Computed values

cubic Y2O3 in Ia-3, C on O's site next to a vacancy of O, in the lowest form on its migration path by DFT-HSE06 (remark: a rival form or path lies close; not checked against measurements) -> algebraically smallest eigenvalue of P_ij, the elastic dipole tensor, in the 0 charge state (positive if the crystal expands) -8.9 eV, intermediate eigenvalue of the elastic dipole tensor in charge state 0 (positive for lattice expansion) 0.6 eV, maximum eigenvalue of the elastic dipole tensor P_ij for q = 0 (positive = expansive) 6.4 eV
wurtzite GaN in P63mc, Sc on Ga's site next to a vacancy of Ga, in the lowest form on its migration path by DFT-r2SCAN (remark: a rival form or path lies close; not checked against measurements) -> lowest of the three principal elastic dipole components, charge -3, Fermi level pinned to the VBM (positive = lattice dilation) 8.9 eV, intermediate principal double-force moment of the defect (elastic dipole, positive = expansive), charge -3, Fermi level at the top of the valence band 12.0 eV, P_max(q = -3, E_F = E_VBM), largest eigenvalue of the elastic dipole tensor (positive = expansion) 12.1 eV
Nb in Im-3m, interstitial N, in the lowest form on its migration path by RPBE (remark: the same calculation in PBEsol missed its lab check) -> lowest eigenvalue of the elastic dipole tensor (positive for lattice expansion) 5.3 eV, middle principal value of the elastic dipole tensor P_ij (positive = expands the crystal) 5.3 eV, largest principal value of the elastic dipole tensor (positive for lattice expansion) 12.6 eV
Si (elemental silicon), Zn_Si-As_Si, in its lowest form at each charge by DFT-r2SCAN -> lowest of the three principal elastic dipole components, charge -1, Fermi level pinned to the VBM (positive = lattice dilation) 1.7 eV, intermediate principal double-force moment of the defect (elastic dipole, positive = expansive), charge -1, Fermi level at the top of the valence band 2.0 eV, P_max(q = -1, E_F = E_VBM), largest eigenvalue of the elastic dipole tensor (positive = expansion) 2.0 eV